Computed values

We ran transition-state theory on HSE06-D3(BJ)//r2SCAN+rVV10 on the reaction MoO2Cl2 → MoO2Cl* + Cl* at a full inhibitor layer of aniline (bound by aniline → C6H6N* + H*; 1.7 per nm²) on bare noncrystalline HfO$_2$ (surface cell area 1.19 nm², p = 10 Pa) (remark: not checked against measurements; from a constrained structure, not a true saddle; in the adsorbed product the ligand only bridges to the surface; no saddle was found; one patch of a glass that a learned potential made; the product can fall back, so it assumes a further step that takes 1 s; with estimated vibrations) and found that its log10(net TOF / s⁻¹) at 250 °C, without competing reactions is -4.2, its log10(net TOF / s⁻¹) at 400 °C, without competing reactions is -3.7 and its log10(net TOF / s⁻¹) at 550 °C, without competing reactions is -5.3.
We ran rev-vdW-DF2//r2SCAN+rVV10 on methoxo(methyl)bis(methylcyclopentadienyl)hafnium adsorbed on α-cristobalite SiO2(101) with 4.9 Cl per nm² (1.63 nm² cell) (remark: not checked against measurements) and found that its molecular ΔE$_{ads}$ (negative for binding) is -0.57 eV.
When tricarbonyl(trimethylenemethane)ruthenium adsorbed on a full inhibitor layer of isopropanol (bound by iPrOH → C3H7O* + ½ H2; 5.0 per nm²), less one molecule per cell, on bare TiN(100) (1.78 nm² cell, gas at 10 Pa) is calculated with transition-state theory on optB88-vdW//r2SCAN+rVV10 (remark: not checked against measurements; its electronic state is in doubt; with estimated vibrations), the log₁₀ of the equilibrium fractional surface coverage of the undissociated molecule at 250 °C, reactions excluded is -7.4.
We ran transition-state theory on r2SCAN+rVV10 on the reaction Ru(EtCp)2 → C14H17Ru* + H* (by C-H scission; Ru(EtCp)2 = bis(ethylcyclopentadienyl)ruthenium) at a full inhibitor layer of 1-hexene (bound by BuCHCH2 → C6H11* + ½ H2; 4.4 per nm²) on clean (0001) surface of ruthenium (surface cell area 1.57 nm², p = 10 Pa) (remark: not checked against measurements; with estimated vibrations) and found that its activation energy for reaction out of the adsorbed state from the Arrhenius equation at 250 °C is 1.58 eV, its log10 of the frequency factor for reaction of the adsorbed molecule in s⁻¹ at 250 °C is 12.8, its log10 of the forward rate constant from the adsorbed state (s⁻¹) at 250 °C is -2.4, its common logarithm of the rate coefficient for the reverse process (per second) at 250 °C is 6.3 and its log10 γ (γ = reaction probability per collision) at 250 °C is -15.1.